Computed values

Ti2IrRh9 (P4/mmm, no. 123), neutral Ti vacancy, relative to the pure elements, supercell of 48 atoms
functional: r2SCAN
energy of formation: 4.7 eV

TlInBr3 (R3, no. 146), Pb substitutional on In (site 2 of 2), substitution level 1/6
functional: HSE06
remark: doubtful
net spin magnetic moment per cell: 0.500 μB
maximum spin magnetic moment on a single atom: 0.169 μB

GaAlS2Se (Cm), (010) surface, 7.5 Å film
functional: r2SCAN+rVV10
calculated band-gap energy: 2.4 eV

La2AlSi (Amm2, no. 38)
functional: PBEsol
electronic density of states near the Fermi level (within about 0.2 eV): 0.933 states/eV per atom
average vF: 2.606 10⁵ m/s
Hill-averaged shear modulus GH: 23.46 GPa
E_VRH: 61.93 GPa
Voigt-Reuss-Hill Poisson ratio ν_VRH: 0.320
longitudinal sound speed in the polycrystalline material: 4.110 km s⁻¹

RhNi2Te6 (11-20) surface (P-31m, no. 162), d_slab = 10.1 Å
functional: r2SCAN+rVV10
remark: doubtful: it includes the strain energy of another functional's geometry
surface formation energy: 0.8 J m-2

SrHfIr2Al (100) surface (I-4m2, no. 119), d_slab = 4.2 Å
functional: HLE17
calculated band-gap energy: 0.0 eV

Zr3Pt2AuAl3 (P-62m), (10-10) surface, 17.7 Å film
functional: r2SCAN
surface formation energy: 2.1 J m-2

Sr2SnO4 (P42/ncm), Ba substituting for Sr, 1 in 8
functional: r2SCAN
energy of substitution: 0.3 eV